Computed values

r²SCAN gives Zr2TiB6 [P6/mmm, #191] (spin-orbit: if heavy) a r2SCAN electron-phonon resistivity at 300 K in the lowest-resistivity direction, including any SOC correction of 5.64 μΩ cm, a r2SCAN electrical resistivity anisotropy ratio (max/min, including any SOC correction) of 1.42, an electrical resistivity due to phonon scattering at 77 K in the Ziman approximation, using r2SCAN with any correction for spin-orbit interaction of 0.26 μΩ cm, a d ln ρe-ph/dT at T = 300 K (r2SCAN, SOC-corrected where applicable) of 0.528 % per K, a r2SCAN Drude scattering time τ of electrons at 300 K, including any SOC correction of 46.3 fs and a ħω_p (r2SCAN, incl. any SOC correction) of 4.11 eV.

r2SCAN+rVV10 gives Pb3Bi2Te6 [R-3m] a B0 of 36 GPa.

r²SCAN gives ZnSn2Cl6 [P-1, #2] a shear modulus of 6 GPa and an E of 17 GPa.

r²SCAN gives BaHfInP3 [Cmcm, #63] a B0 of 55 GPa.

Boltzmann equation in PET-MAD, on a structure that the potential relaxed and DFT didn't predicts that Li2GeTeO6 [R3, #146] (temperature: 300, grain: 20) has a direction-averaged κL for 20 nm grains at 300 K from the phonon BTE with an MLIP of 5.33 W/(m K).

r²SCAN gives Rb10O [P4/m, #83] (NSP calculation) a crystal density of 1.71 g/cm^3, an E_coh of 1.22 eV per atom and a total DOS at the Fermi energy of 0.66 per eV per atom.

r²SCAN predicts that Li8Cu3AlSi4 [P-43m, #215] has a minimum plasma frequency over polarization directions of 4.98 eV, a ratio of the second-largest to the largest principal plasma energy of 1, an α_sol (flat surface) of 46 %, a T_vis (daylight, 10 nm thick film) of 52 %, a LSPR quality factor −ε′/ε″ (λ = 633 nm) of 0.00 and a reflectance at 633 nm of 20 %.

r²SCAN predicts that Ti2V5C4N3 [R-3m, #166] (spin-orbit: if heavy) has a r2SCAN electron-phonon resistivity at 300 K in the lowest-resistivity direction, including any SOC correction of 64.73 μΩ cm, a r2SCAN electrical resistivity anisotropy ratio (max/min, including any SOC correction) of 4.10, an electrical resistivity due to phonon scattering at 77 K in the Ziman approximation, using r2SCAN with any correction for spin-orbit interaction of 5.44 μΩ cm, a phonon-limited temperature coefficient of resistivity α (300 K) of 0.466 % per K, a r2SCAN Drude scattering time τ of electrons at 300 K, including any SOC correction of 13.2 fs and a ħω_p (r2SCAN, incl. any SOC correction) of 2.07 eV.

Boltzmann equation in r2SCAN+U predicts that Cs3NiO3 [P21/c] (temperature: 300) has a mean fractional linewidth ⟨Γ/ω⟩ at T = 300 K from the r2SCAN+U phonon Boltzmann equation of 9.64 %.

r2SCAN, from the Fermi surface gives CaCu4Si3 [P4/mmm, #123] a ⟨ωp⟩ of 5.98 eV.

r2SCAN+rVV10 gives CsKAs [P63/mmc] a formation energy per atom of -0.47 eV per atom.

r²SCAN predicts that ordered Hg0.5Zn0.5Te [I-42d, #122] has a V/N of 31.8 Å³ per atom.